SevenNet-0 (machine-learned potential) predicts that PbSc2ZrO6 (#155) has a lowest zone-center optical phonon frequency (negative if imaginary) of -243.1 cm⁻¹.

SevenNet-l3i5 (machine-learned potential) predicts that GdPd2Ga3 (P6/mmm) has a lowest zone-center optical phonon frequency (negative if imaginary) of -50.09 cm⁻¹.

MACE-MPA-0 (machine-learned potential) predicts that MgCo2AsP (#107) has a lowest zone-center optical phonon frequency (negative if imaginary) of 104.5 cm⁻¹.

SevenNet-l3i5 (machine-learned potential) predicts that NbSiC2 (#156) has a lowest zone-center optical phonon frequency (negative if imaginary) of 39.24 cm⁻¹.

SevenNet-l3i5 (machine-learned potential) predicts that Ba2AgGa2O6 (C2/m) has a lowest zone-center optical phonon frequency (negative if imaginary) of 59.04 cm⁻¹.

MACE-MPA-0 (machine-learned potential) gives HfCrPd6 (#123) a lowest zone-center optical phonon frequency (negative if imaginary) of 96.23 cm⁻¹.

DFT-PBEsol gives MgHf3N (Pm-3m) a lowest zone-center optical phonon frequency (negative if imaginary) of 131.1 cm⁻¹.

PET-OMAD-S (machine-learned potential) predicts that Sc5RhAg4 (#123) has a lowest zone-center optical phonon frequency (negative if imaginary) of 49.62 cm⁻¹.

PET-OMAD-S (machine-learned potential) gives Pd2Si3 (#194) a lowest zone-center optical phonon frequency (negative if imaginary) of 49.19 cm⁻¹.

PET-OMAD-S (machine-learned potential) gives Hf2InN (#160) a lowest zone-center optical phonon frequency (negative if imaginary) of 71.37 cm⁻¹.

Stillinger-Weber (force field) predicts that ordered Cd0.5Zn0.5Se (#156) (-3.6% biaxial strain in the (0001) plane) has a lowest zone-center optical phonon frequency (negative if imaginary) of 76.32 cm⁻¹.

rVV10 gives C4H5N3O2 (#1) a lowest zone-center optical phonon frequency (negative if imaginary) of 80.95 cm⁻¹.